Calculations on a C atom (in C2H3O2; bonded to 3 H and C) of reacted acetic acid (split into C2H3O2 (on Si) and H (on O)) on dried amorphous SiO2, with strained, exposed Si and 1.4 free OH per nm² (coverage 0.69 per nm²) with r²SCAN ΔSCF on r²SCAN+rVV10 geometries (remark: not checked against measurements; one small patch, and a learned potential made the glass; the surface is metastable, as it has a lower form; other products may be lower) yield a C 1s core-electron binding energy shift (ΔCEBE) relative to C bound to 3 H and C in an isolated AcOH molecule of 0.01 eV, a C 1s chemical shift in the initial-state approximation, referenced to carbon bonded to 3 H and one C in the free AcOH molecule of 0.66 eV and a core-hole screening contribution to the C 1s binding energy shift with respect to C bound to 3 H and another C in gaseous AcOH of -0.65 eV.